Computed values

Crystal  Symmetry  System  Method  Remark  Result
IrNi3  P4/mmm, tetragonal  (110) face, 11.0 Å thick layer  PBEsol  -  density of states within about 0.2 eV of the Fermi level 1.703 states/eV per atom; spin polarisation near the Fermi level -17.88 %; largest spin moment on one atom 0.517 μB
tetragonal ZrAl3  -  (100) face, 4.0 Å thick layer  r2SCAN  -  density of states within about 0.2 eV of the Fermi level 0.547 states/eV per atom
MoRuAl4  Cmmm  (010) surface, 4.2 Å film  LDA (VWN)  -  density of states within about 0.2 eV of the Fermi level 0.161 states/eV per atom
BaRh2Sn  P6_3/mmc, hexagonal  (10-10) face, 3.9 Å thick layer  r2SCAN  -  density of states within about 0.2 eV of the Fermi level 0.978 states/eV per atom
TaCuZn2  P4/mmm, tetragonal  (110) face, 5.9 Å thick layer  HSE06  -  density of states within about 0.2 eV of the Fermi level 0.384 states/eV per atom
NiBi2  Pa-3, cubic  (001) face, 9.7 Å thick layer  PBEsol  -  density of states within about 0.2 eV of the Fermi level 0.535 states/eV per atom
Fr2BiF6  -  (10-11)-cut slab, around 8 Å in thickness, indices relative to the ordered structure's axes, outermost F exchanged for Cl  PBEsol  -  density of states within about 0.2 eV of the Fermi level 0.267 states/eV per atom
RuCuZn2  R-3m  (10-10) surface, 7.7 Å film  r2SCAN  -  density of states within about 0.2 eV of the Fermi level 0.575 states/eV per atom
IrCo5  Cm, monoclinic  (010) face, 7.6 Å thick layer  GAM  -  density of states within about 0.2 eV of the Fermi level 0.994 states/eV per atom; spin polarisation near the Fermi level -68.76 %; largest spin moment on one atom 2.022 μB
Au8ZnAl2  P-1  (001) surface, 6.6 Å film  r2SCAN  -  density of states within about 0.2 eV of the Fermi level 0.295 states/eV per atom
TiMoSi4  C2/m, monoclinic  (100) face, 13.5 Å thick layer  PBEsol  -  density of states within about 0.2 eV of the Fermi level 0.536 states/eV per atom
WVO4  Pbcn  (010) surface, 16.6 Å film  WC  not the ground state  density of states within about 0.2 eV of the Fermi level 0.432 states/eV per atom; spin polarisation near the Fermi level 43.22 %; largest spin moment on one atom 2.404 μB
Pt7Ag2  P-31m, trigonal  (0001) face, 20.7 Å thick layer  r²SCAN+SOC  -  density of states within about 0.2 eV of the Fermi level 1.021 states/eV per atom
MgCu2Zn4  R-3m  (0001) surface, 12.4 Å film  r²SCAN+D3(BJ)-ATM  -  density of states within about 0.2 eV of the Fermi level 0.285 states/eV per atom
SnAs  -  (100)-cut slab, approx. thickness 8 Å, Pb instead of the outermost Sn  LDA  doubtful  density of states within about 0.2 eV of the Fermi level 0.337 states/eV per atom
Pt2Pd3Cu  P4/mmm, tetragonal  (110) face, 5.8 Å thick layer  HSE06  -  density of states within about 0.2 eV of the Fermi level 0.539 states/eV per atom
CaNiO3  I4/mcm  (100) surface, 7.6 Å film  r2SCAN  -  density of states within about 0.2 eV of the Fermi level 0.271 states/eV per atom; spin polarisation near the Fermi level 5.85 %; largest spin moment on one atom 0.946 μB
Fe5Co3PtNi  P4mm, tetragonal  (110) face, 5.8 Å thick layer  HSE06  -  density of states within about 0.2 eV of the Fermi level 0.225 states/eV per atom; spin polarisation near the Fermi level 28.17 %; largest spin moment on one atom 3.487 μB
Hf3Rh2PdAl3  P-62m, hexagonal  -  PBEsol  -  density of states within about 0.2 eV of the Fermi level 0.469 states/eV per atom
PuTe2  P4/nmm, tetragonal  -  OFR2  -  density of states within about 0.2 eV of the Fermi level 1.462 states/eV per atom; spin polarisation near the Fermi level 90.12 %; largest spin moment on one atom 5.113 μB
NbVMo3  Cmcm, orthorhombic  (001) face, 8.8 Å thick layer  r²SCAN+D3(BJ)-ATM  -  density of states within about 0.2 eV of the Fermi level 0.708 states/eV per atom
Y2PtGa2  C2/m, monoclinic  -  HSE06  -  density of states within about 0.2 eV of the Fermi level 0.405 states/eV per atom
Pt4Pd4Bi  I4/mmm, tetragonal  (110) face, 12.0 Å thick layer  HISS  -  density of states within about 0.2 eV of the Fermi level 0.562 states/eV per atom
YPt2Sn  -  (10-10)-cut slab, approx. thickness 12 Å, Au instead of the outermost Pt  r2SCAN  -  density of states within about 0.2 eV of the Fermi level 0.451 states/eV per atom